Computed values

HSE run on TiSiC2 [P3m1] finished: calculated band gap = 1.63 eV
WC run on hexagonal Pd2Ge, +1.5% biaxial strain in the (10-10) plane finished: calculated band gap = 0.00 eV
GGA-PBE run on stannite Ag2ZnSnS4 finished: calculated band gap = 0.32 eV
GGA-PBE run on Au5Ag [P2/m], +2.4% biaxial strain in the (001) plane finished: calculated band gap = 0.00 eV
GGA-PBEsol run on TiNbGe4 [F222], -4.5% biaxial strain in the (001) plane finished: calculated band gap = 0.00 eV
PBEsol+SOC run on Ru3Rh [Pm-3m], +2% biaxial strain in the (110) plane finished: calculated band gap = 0.00 eV
PBE0@PBE run on Ba2LaNbSe6 [C2/m] finished: calculated band gap = 2.06 eV
PBE+SOC run on AgCdInSb2 [Cmc21] finished: calculated band gap = 0.00 eV